formula & symmetry & theory & result \\
\hline
Ti2V9Se16 & P-1 & PBEsol & formation energy per atom -0.86 eV per atom \\
LiPd4 & I4/m & r2SCAN & shear modulus of elasticity 49 GPa; elastic modulus (E) 133 GPa \\
CdPbBr4(100) slab & P2/c & r2SCAN+rVV10 & surface energy σ 0.26 J/m2 \\
BeZnO2 & I-42d & r2SCAN & net magnetization 0.00 μB per atom \\